- zincblende Ge<sub>0.5</sub>Si<sub>0.5</sub>, iron interstitial: DD-RSH-CAM (remark: a lower state may be missing; this method missed its lab check) lowest stable charge 0.00 e
- GaN (gallium mononitride), tungsten interstitial: r2SCAN with HSE06 band edges (remark: a lower state may be missing; a further charge may be stable) lowest stable charge 0.00 e
- alpha-quartz SiO2 (space group P3221), Ir on Si's site: DD-RSH-CAM (remark: a further charge may be stable) lowest stable charge -4 e
- monoclinic ZrO2 (space group P21/c), N on O's site, on the 4e site with 3 Zr + 1 O neighbours at a mean 2.21 Å: DD-RSH-CAM (remark: a further charge may be stable; this method missed its lab check) lowest stable charge -1 e
- β-gallium sesquioxide, potassium substitutional on gallium, Wyckoff position 4i, 6-fold coordinated by O, average bond length 2.00 Å: HSE06 (remark: a lower state may be missing; a further charge may be stable) lowest stable charge -2 e
- wurtzite cadmium(II) selenide, silicon interstitial: HSE06 (remark: a lower state may be missing; a further charge may be stable; this method missed its lab check) lowest stable charge 0.00 e
- BN (space group F-43m), Ni on B's site: DD-RSH-CAM (remark: a charge may not be stable; this method missed its lab check) lowest stable charge -2 e
- GeAsSe (space group Pnna), nitrogen interstitial: HSE06 (remark: a lower state may be missing; a further charge may be stable; this method missed its lab check) lowest stable charge -1 e
- ordered Sc<sub>0.125</sub>Al<sub>0.875</sub>N (space group Cm), chlorine interstitial, ordered alloy: r2SCAN with HSE06 band edges (remark: a lower state may be missing) lowest stable charge -1 e
- 4H-carborundum, rhenium substitutional on silicon, at the 2b Wyckoff position with 4 C nearest neighbours, average distance 1.89 Å: HSE06 lowest stable charge -1 e
- magnesium aluminium oxide spinel, lithium substitutional on magnesium: DD-RSH-CAM (remark: a lower state may be missing; a further charge may be stable; this method missed its lab check) lowest stable charge -1 e
- In3AlAs4 (space group P-43m), interstitial Si, an ordered alloy: HSE06 (remark: a lower state may be missing; this method missed its lab check) lowest stable charge 0.00 e
- alpha-Si3N4 (space group P31c), Au on Si's site, on the 6c site with 4 N neighbours at a mean 1.74 Å: HSE06 lowest stable charge -3 e
- MgO (magnesium monoxide), manganese interstitial: r2SCAN with HSE06 band edges (remark: a lower state may be missing; a further charge may be stable) lowest stable charge 0.00 e
- 3R-MoS2 (space group R3m), La on Mo's site: r2SCAN+rVV10 with HSE06 band edges (remark: a charge may not be stable; a further charge may be stable; this method missed its lab check) lowest stable charge -3 e
- monoclinic HfO2 (space group P21/c), Ni on Hf's site: r2SCAN with HSE06 band edges (remark: a charge may not be stable; this method missed its lab check) lowest stable charge -4 e
- Al<sub>3</sub>YN<sub>4</sub> (space group Cm), nickel substitutional on yttrium, ordered alloy: DD-RSH-CAM (remark: this method missed its lab check) lowest stable charge -1 e
- sinoite (disilicon dinitride oxide), arsenic substitutional on silicon: DD-RSH-CAM (remark: the carriers may be the host's own; a charge may not be stable; this method missed its lab check) lowest stable charge -4 e
- trigonal tellurium (space group P3<sub>1</sub>21), chromium interstitial: DD-RSH-CAM (remark: a lower state may be missing; a further charge may be stable; this method missed its lab check) lowest stable charge 0.00 e
- diamond-cubic Ge (space group Fd-3m), interstitial Au: DD-RSH-CAM (remark: a lower state may be missing; the guest may have taken a host atom's site; a charge may not be stable; this method missed its lab check) lowest stable charge -1 e
- B-ditantalum pentoxide, fluorine interstitial: HSE06 (remark: a lower state may be missing; this method missed its lab check) lowest stable charge -1 e
- zinc-blende GaSb (space group F-43m), Hf on Ga's site: r2SCAN+rVV10 with HSE06 band edges (remark: a charge may not be stable; this method missed its lab check) lowest stable charge -1 e
- ordered Ge<sub>0.25</sub>Si<sub>0.75</sub> (space group P-4m2), lithium substitutional on silicon, ordered alloy, Wyckoff 2g, site coordination 2 Si + 2 Ge, d<sub>avg</sub> = 2.38 Å: DD-RSH-CAM (remark: a charge may not be stable; a further charge may be stable; this method missed its lab check) lowest stable charge -2 e
- C (space group Fd-3m), interstitial Pt: HSE06 (remark: a lower state may be missing; a charge may not be stable; this method missed its lab check) lowest stable charge -2 e